Computed values

r2SCAN+SOC predicts that V2Au (C2/m, No. 12) (-0.8% uniaxial strain along [001]) has a calculated band gap of 0.0 eV.

HSE12 predicts that Ca3GeO5 (P-43m, No. 215) has a calculated band gap of 4.5 eV.

AM05 gives theta-MnN (I4/mmm) (+3% uniaxial strain along [110]) a calculated band gap of 0.0 eV.

RS-DDH+SOC predicts that YGaF6 (R-3, No. 148) (on the lattice of InGaF6) has a calculated band gap of 12.3 eV.